HfTi2C2N [P3m1], N_C^{×} (next to 6 Ti), 54-atom simulation cell; optB86b-vdW; electronic density of states near the Fermi level (within about 0.4 eV): 0.242 states/eV per atom
BaO3 [Aea2], (010) facet, t_film = 14.3 Å; PBEsol; calculated bandgap: 2.38 eV
Sc5PdNi4 [P4/mmm], V_Ni^{×} (site 1 of 2), 40-atom simulation cell; PBEsol; electronic density of states near the Fermi level (within about 0.4 eV): 0.705 states/eV per atom
PdPtCu2 [P4/mmm]; EAM (force field) (remark: doubtful: the cell and its end members may not have kept one structure); energy relative to the composition-weighted average of PdCu and PtCu in their Pm-3m forms: 33.93 meV/atom
L12 NbRu3 [Pm-3m], Re substituting for Nb, 1 in 8; r2SCAN+rVV10 (remark: doubtful); substitutional energy: 0.59 eV
Cu5Si [Cm], Zn_Si, 1 in every 6 substituted; PET-MAD-S 1.6 (machine-learned potential); substitutional energy: -0.14 eV
A15 Cr3Pt, Sn_Pt, 1 in every 8 substituted; r2SCAN; substitutional energy: 1.03 eV
Fr2KAlCl6 [Fm-3m], (110) surface, 15.0 Å film; N12-SX; calculated bandgap: 5.26 eV
CoAlF6 [R-3]; PBEsol; formation energy per atom: -2.60 eV per atom
La2Ta2O5Se2 [I4/mmm], neutral La interstitial, 33-atom cell, from the pure elements; r2SCAN; formation energy E_f: -1.35 eV
Sc2NO [C2/c], (001) surface, 4.4 Å film; HISS; electronic density of states near the Fermi level (within about 0.2 eV): 0.471 states/eV per atom
ordered Y3In0.75Al0.25 [P4/mmm]; r2SCAN; unit-cell edge length a: 4.841 Å; c: 19.39 Å
La3NbO7 [C2221], Sr_La (6-fold site), 16.7% Sr doping; r2SCAN; calculated largest gap near EF: 3.401 eV; calculated electronic gap between occupied and empty levels: 0.000 eV [expt.: undoped La3NbO7 (phase not stated): band gap 3.9 eV (powder)]
Mn4Ir2Rh4Pt2Al3Ga [Fmm2]; N12 (remark: doubtful: it includes the strain energy of another functional's geometry); formation energy per atom: -0.59 eV per atom
Pd6NiAl2, slab model of the (001) surface, t_film ≈ 12 Å, surface ∥ parent {110}_tet; r2SCAN; E_vac − EF: 4.83 eV
Al2Te2ClBr [Cm], neutral Cl vacancy, 36-atom cell, from the pure elements; r2SCAN (remark: doubtful: it includes the strain energy of another functional's geometry); formation energy E_f: 3.50 eV
Ca2Zn4AlGe3 [P-4m2], neutral Al interstitial, 40-atom cell; HSE06; electronic density of states near the Fermi level (within about 0.4 eV): 0.169 states/eV per atom
A15 Mo3Pt; MS-B86bl; electronic density of states near the Fermi level (within about 0.4 eV): 1.010 states/eV per atom
PtOF2, nanosheet; HSE06; unit-cell edge length a: 4.906 Å; unit cell dimension b: 4.955 Å; thickness t measured between outermost atomic centres: 5.699 Å
BaFe2F8 [C2], Cl_F (site 2 of 4), 1 in every 24 substituted; HSE06; calculated largest gap near EF: 3.917 eV; calculated electronic gap between occupied and empty levels: 3.917 eV; total magnetization of the cell: 0.000 Bohr magnetons; maximum site-projected spin moment: 4.238 Bohr magnetons
Fe5Co3Pt8 [Pm], Co_Fe^{×} (site 4 of 5), 32-atom supercell, referenced to the pure elements; LDA (remark: doubtful: it includes the strain energy of another functional's geometry); formation energy E_f: 0.33 eV
Y5GeTe4 [I4/m], (001) facet, t_film = 6.0 Å; r2SCAN; mean nearest-neighbour (NN) spacing: 2.946 Å; slab thickness d between the centres of the outermost atoms: 3.703 Å; smallest interatomic separation: 2.797 Å
Nb4Sn3 [I4/mmm], V_Nb^{×} (10-fold site), Nb-rich case, periodic cell with 35 atoms; r2SCAN+SOC (remark: doubtful: it includes the strain energy of another functional's geometry); formation energy E_f: 1.95 eV
TaAs2 [I4/mmm], (101) surface, 9.5 Å film; optB88-vdW (remark: doubtful: it includes the strain energy of another functional's geometry); surface energy per unit area: 0.64 J/m²
Li2HgBr4 [I-42m], Li_Hg^{×}, 35-atom simulation cell; PBEsol; total magnetization of the cell: 0.930 Bohr magnetons; maximum site-projected spin moment: 0.104 Bohr magnetons
YIr2Si2 [Cmme], Ta substituting for Y, 1 in 6; PET-MAD-S 1.6 (machine-learned potential); substitutional energy: 3.02 eV
Ba5Ga2Al3Sn [P-6m2]; optB88-vdW (remark: doubtful: it includes the strain energy of another functional's geometry); formation energy per atom: -0.54 eV per atom
Mg2VO4 [Fd-3m], Cu substituting for Mg, 1 in 8; r2SCAN; electronic density of states near the Fermi level (within about 0.4 eV): 0.289 states/eV per atom; spin polarization near the Fermi level: 99.89 %; total magnetization of the cell: 3 Bohr magnetons; maximum site-projected spin moment: 0.925 Bohr magnetons
ZrAuIn [P63mc], (11-20) facet, t_film = 6.9 Å; HISS; calculated bandgap: 0.00 eV
brannerite-type UTi2O6; HISS; net spin moment: 0.22 μB per atom
Ge4TeS3Se4 [P1]; PET-MAD-S 1.6+D3(BJ) (machine-learned potential); modulus of rigidity (Hill average): 7.41 GPa; Hill Young's modulus EH: 19.07 GPa; ω_max(Γ) of the simulation cell: 381.1 1/cm; isotropic Poisson ratio (VRH): 0.287
CaIr2O6 [P-31m], (11-20) surface, 10.5 Å film; LDA; electronic density of states near the Fermi level (within about 0.2 eV): 0.612 states/eV per atom; spin polarization near the Fermi level: 19.39 %; maximum site-projected spin moment: 0.672 Bohr magnetons